r²SCAN gives t-phase Hf0.5Zr0.5O2 (P42/nmc) with 6.25% Al (cation-site basis) and 1.56% compensating O vacancies (O-site basis) (coherent with the (001) plane of the polar phase at 0% biaxial strain, in its own most stable orientation, one SQS supercell (Hf15Zr15Al2O63)) (remark: not checked against measurements; the tetragonal cell is distorted, and is tetragonal only on average) a mean optical permittivity of 4.70.
r²SCAN gives tetragonal Hf0.5Zr0.5O2 in P42/nmc with non-compensating O vacancies at 3.12% of the O sites (coherent with the (001) plane of the polar phase at 0% biaxial strain, in its own most stable orientation, one SQS supercell (Hf16Zr16O62)) (remark: not checked against measurements) a mean optical permittivity of 5.29.